DFT results

[transition-state theory on ωB97M-V//r2SCAN+rVV10] methylated amorphous SiO2 with 2.8 Si-CH3/nm² and 1.4 OH/nm² (model of SiOCH), reaction C-H* + RuO4 → C-(RuO4·H)*, lateral cell area 1.45 nm², under 10 Pa of gas (remark: r2SCAN+rVV10 missed its lab check on sticking probabilities; a lower, reacted state exists; its electronic state is in doubt; one patch of a glass that a learned potential made; the slab may have a lower form): activation energy of the reaction from the adsorbed state, from the local Arrhenius slope at 250 °C = 1.26 eV, log10 of the rate constant from the adsorbed state in s⁻¹ at 250 °C = -0.7, log k_b (base 10, backward reaction, s⁻¹) at 250 °C = -17.8, log10 of the reactive sticking coefficient at 250 °C = -11.5
[transition-state theory on ωB97M-V//r2SCAN+rVV10] a-Si3N4 surface bearing 4.3 NH2 groups and 4.3 NH groups per nm², reaction N-H* + hexyne → N-(hexyne·H)* (hexyne = 3-hexyne), lateral cell area 1.16 nm², under 10 Pa of gas (remark: r2SCAN+rVV10 missed its lab check on sticking probabilities; its edge-sharing tetrahedra may be unusually reactive; one patch of a glass that a learned potential made; the slab has a lower form): activation energy of the reaction from the adsorbed state, from the local Arrhenius slope at 250 °C = 2.13 eV, log10 of the rate constant from the adsorbed state in s⁻¹ at 250 °C = -9.5, log k_b (base 10, backward reaction, s⁻¹) at 250 °C = -13.3, log10 of the reactive sticking coefficient at 250 °C = -19.5